Calculated properties

Hf(NH2)F2 adsorbed on the Hf/N-terminated HfN(100) surface
functional: rev-vdW-DF2
adsorbate N–H bond length: 1.03 Å